DFT results

Si monovacancy on the mixed Si–V termination of C40-type VSi2(11-20), bulk-terminated, minimum-surface-energy termination
functional: RPBE
remark: the same calculation in r2SCAN missed its lab check on pure metals' adatoms; its lowest form is V vacancy plus V on Si's site; uses lower magnetic states in which it wasn't relaxed; this ideal face wouldn't be stable in equilibrium
migration barrier parallel to [001]: 1.26 eV
Q_∥ (E_f + E_m) for diffusion parallel to [001], stoichiometric crystal at 300 °C: 2.45 eV
E_TS − E(lowest metastable state) on the migration path along [001]: 1.24 eV
hopping barrier across [001]: 1.18 eV
activation energy for diffusion perpendicular to [001] (formation + migration), stoichiometric crystal at 300 °C: 2.37 eV
barrier height for diffusion across [001] (lowest metastable state on the path taken as zero): 1.17 eV

indium(III) phosphide, B diffusing interstitially, path: the lowest for long-range travel, charge +1
functional: GGA-PBEsol
migration energy barrier: 0.44 eV

hafnium orthosilicate [I41/amd], Na diffusing interstitially, path: the lowest for long-range travel along one line, charge +1
functional: HSE
remark: not checked against measurements
migration energy barrier: 0.16 eV
volume of migration, defined as +∂E_m/∂p: 0.6 Å³
rate of change of the diffusion barrier with equibiaxial tensile strain in the (001) plane: -26 meV/%
strain coefficient of the migration energy under uniaxial tension along [100]: -12 meV/%

Al3Os2 [I4/mmm], interstitial Os (Os(i))
functional: RPBE
remark: the same calculation in r2SCAN missed its lab check on diffusion in compounds; its lowest form is Os on Al's site plus Al interstitial; a lower path may exist; uses lower magnetic states in which it wasn't relaxed
migration barrier perpendicular to the c axis: 0.49 eV
basal-plane diffusion activation energy Q, E_f + E_m, stoichiometric composition at 300 °C: 6.50 eV
diffusion barrier within the basal plane with the lowest metastable state along the pathway as the energy zero: 0.27 eV
E_TS for migration within the ab plane, with the unreconstructed defect as the energy zero: 0.16 eV
c-axis migration barrier: 1.03 eV
Q∥c (formation plus migration), stoichiometric crystal at 300 °C: 7.04 eV

diffusion of the pair of substitutional Ge and a vacancy on Si sites in bulk diamond-cubic Si, net charge 0 e
functional: DD-PBE0
remark: not checked against measurements
activation energy for migration: 0.57 eV

diffusion of the Al vacancy along the coincidence interface of RhAl(110) with O-terminated α-quartz SiO2(0001), 10:6 lattice match, 0° rotation, strains of 0.9% and -1.1% in SiO2
functional: r²SCAN
remark: this method missed its lab check; an idealized interface; metastable, as the host can rebuild around the defect
E_m along [001]: 1.62 eV
E_m along [1-10]: 2.17 eV
lowest-direction migration energy relative to bulk: -0.60 eV
migration barrier in the easiest direction minus the bulk's, plus the segregation energy: 0.56 eV

tungsten [Im-3m], Mo diffusion by exchange with a vacancy, substitutional on the W site, paired with V_W
functional: PBEsol on r2SCAN geometries
remark: not checked against measurements
migration energy for three-dimensional diffusion: 1.74 eV
energy of the highest solute–vacancy exchange transition state above the lowest-energy solute–vacancy pair: 1.56 eV
solute–vacancy binding energy (positive = attractive): 0.02 eV

Al vacancy on Al-terminated L10 TiAl(001), bulk-terminated, minimum-surface-energy termination
functional: RPBE
remark: the same calculation in r2SCAN missed its lab check on pure metals' adatoms
migration energy barrier: 0.61 eV
E_a of diffusion, formation energy included, stoichiometric crystal at 300 °C: 1.33 eV